Simulation summary

isolated Ag adatom on strained Co(0001) (in-plane εxx = εyy = −1.5%) by RPBE => shortest adatom–Co bond length at the global-minimum site 2.66 Å, adatom z coordinate at its ground-state site, with the clean surface's topmost atom at z = 0 2.24 Å, Bader charge at the preferred adsorption site 0.01 e, magnitude of the adatom's Hirshfeld magnetic moment (spin only) at the lowest-energy site 0.01 μ_B, ΔE_hcp-fcc -0.004 eV